Calculated properties

Formula; Symmetry; Functional; Remark; Result
Mg3(BO3)2; Pnnm; HSE06; -; calculated band-gap energy 7.27 eV
Mg3VO4; P2/c; HSE06; -; average volume per atom 9.4 Å³ per atom
AlTi2N3; No. 160; r2SCAN; -; heat of formation -1.77 eV per atom
Rh4O3; No. 115; r2SCAN; the magnetic order is undecided; "largest site-resolved magnetic moment 0.10 μB; saturation magnetization 0.03 T; magnitude of the spin polarization at the Fermi level 1 %; ferromagnetic stabilization energy relative to the lowest competing magnetic order 0.0 meV per magnetic atom"